Computed values

Zr$_4$CN$_3$ in Pmmm, substitutional boron on the carbon site, substituted fraction x = 1/4 by DFT (PBE) → unit cell dimension a 3.283 Å, lattice constant b 4.624 Å, c-axis length 6.562 Å, average bond length at the dopant site (6 nearest neighbors) 2.326 Å, ΔV$_{atom}$/V$_{atom}$ 0.709 %
Nb$_2$TaN$_3$ in R32 by DFT (PBE) → cell volume per atom 11 Å^3/atom
ordered Ge$_{0.25}$Si$_{0.75}$ in P3m1 by DFT (PBE) → calculated energy band gap 0.4 eV
Zn$_2$Cu$_5$ in R$\bar{3}$m by PET-OMat-S (machine-learned potential) (remark: without LO-TO splitting) → top zone-centre optical mode 239 1/cm
rhodium metal in Fm$\bar{3}$m, (311)-oriented surface, 17.1 Å thick by DFT (PBE) (remark: doubtful: it includes the strain energy of another functional's geometry) → γ$_{surf}$ 2.4 J/m2
Pd$_4$TiTe$_6$Se$_4$ in P3m1, substitutional iodine on the tellurium site (site 1 of 6), I doping level: 16.7% by PBE+D3(BJ) → average DOS within approximately ±0.4 eV of the Fermi level 0.562 states/eV per atom
chalcopyrite magnesium silicon nitride, (110)-oriented surface, 4.9 Å thick by DFT (PBE) → ionization energy 5.0 eV
ZrW$_3$GeSi$_4$ in Cm by DFT (r2SCAN) → average distance between Ge and its 10 nearest neighbours 2.736 Å, average distance between Zr and its 10 nearest neighbours 2.805 Å